{"formula": "orthorhombic In2GaSe3", "sg": "Immm, #71", "case": "at the lattice parameters of In2GaTe3", "xc": "LAK", "density of electronic states g(E) within roughly 0.2 eV on either side of the Fermi level [states/eV per atom]": 0.302}
{"formula": "tetragonal Zr2CB", "sg": "P4/mmm, #123", "xc": "r2SCAN meta-GGA", "density of electronic states g(E) within roughly 0.2 eV on either side of the Fermi level [states/eV per atom]": 0.350, "average Fermi velocity [10⁵ m/s]": 7.032, "G_VRH [GPa]": 124.2, "Hill Young's modulus EH [GPa]": 306.8, "elastic modulus C11 [GPa]": 347.6, "elastic modulus C12 [GPa]": 139.8}
{"formula": "rock-salt ZrN", "sg": "Fm-3m", "xc": "DFT-LDA", "density of electronic states g(E) within roughly 0.2 eV on either side of the Fermi level [states/eV per atom]": 0.320, "average Fermi velocity [10⁵ m/s]": 10.51}
{"formula": "Ge2SbGaTe5", "sg": "P3m1", "xc": "DFT-LDA", "density of electronic states g(E) within roughly 0.2 eV on either side of the Fermi level [states/eV per atom]": 0.299}
{"formula": "CuTiN2", "sg": "P63/mmc", "xc": "revPBE", "density of electronic states g(E) within roughly 0.2 eV on either side of the Fermi level [states/eV per atom]": 0.713}
{"formula": "Mn5PtNi4", "sg": "P4/mmm", "xc": "DFT-LDA", "density of electronic states g(E) within roughly 0.2 eV on either side of the Fermi level [states/eV per atom]": 0.891, "spin polarisation near the Fermi level [%]": -33.03, "largest atomic spin magnetic moment [μ_B]": 3.431}
{"formula": "cubic AlCNi3", "sg": "Pm-3m, #221", "case": "biaxially strained by -0.75% in the (001) plane", "xc": "DFT (PBE)", "density of electronic states g(E) within roughly 0.2 eV on either side of the Fermi level [states/eV per atom]": 0.421, "energy relative to the unstrained structure [meV per atom]": 1.765, "mean in-plane stress σ∥ (positive = tensile) [GPa]": -3.274}
{"formula": "tetragonal CsO2", "sg": "I4/mmm", "case": "-3.6% biaxial strain in the (001) plane", "xc": "r2SCAN meta-GGA", "density of electronic states g(E) within roughly 0.2 eV on either side of the Fermi level [states/eV per atom]": 2.173, "average Fermi velocity [10⁵ m/s]": 0.945, "energy relative to the unstrained structure [meV per atom]": 14.33, "mean in-plane stress σ∥ (positive = tensile) [GPa]": -2.760}
{"formula": "Na3ScAs2", "sg": "Cmmm", "xc": "PW91", "remark": "doubtful", "density of electronic states g(E) within roughly 0.2 eV on either side of the Fermi level [states/eV per atom]": 0.330}
{"formula": "Nb3Co3Ge2Si", "sg": "P-62m", "case": "-3% biaxial strain in the (10-10) plane", "xc": "DFT-LDA", "density of electronic states g(E) within roughly 0.2 eV on either side of the Fermi level [states/eV per atom]": 0.858, "largest atomic spin magnetic moment [μ_B]": 0.000}
{"formula": "rhombohedral Sn9Si", "sg": "R3m, #160", "xc": "PBE+D3(BJ)", "remark": "doubtful", "density of electronic states g(E) within roughly 0.2 eV on either side of the Fermi level [states/eV per atom]": 0.069}
{"formula": "Ti2NbN3", "sg": "I4/mmm", "case": "+2.25% biaxial strain in the (001) plane", "xc": "DFT-LDA", "density of electronic states g(E) within roughly 0.2 eV on either side of the Fermi level [states/eV per atom]": 0.441, "energy relative to the unstrained structure [meV per atom]": 21.56, "mean in-plane stress σ∥ (positive = tensile) [GPa]": 15.40}
{"formula": "tetragonal Mn2NiZn", "sg": "P4/mmm, #123", "xc": "DFT (PBE)", "density of electronic states g(E) within roughly 0.2 eV on either side of the Fermi level [states/eV per atom]": 0.676, "average Fermi velocity [10⁵ m/s]": 3.191, "spin polarisation near the Fermi level [%]": -46.02, "largest atomic spin magnetic moment [μ_B]": 3.141}
{"formula": "rhombohedral PbSi4CGe4", "sg": "R3m, #160", "xc": "DFT (PBE)", "density of electronic states g(E) within roughly 0.2 eV on either side of the Fermi level [states/eV per atom]": 0.236}
{"formula": "IrO2", "sg": "P42/mnm", "case": "+1.5% biaxial strain in the (001) plane, other dimensions held", "xc": "DFT (PBEsol)", "density of electronic states g(E) within roughly 0.2 eV on either side of the Fermi level [states/eV per atom]": 0.505, "energy relative to the unstrained structure [meV per atom]": 8.281, "mean in-plane stress σ∥ (positive = tensile) [GPa]": 8.523}
{"formula": "trigonal SnPb2CGe2", "sg": "P3m1, #156", "xc": "DFT (PBE)", "density of electronic states g(E) within roughly 0.2 eV on either side of the Fermi level [states/eV per atom]": 0.407}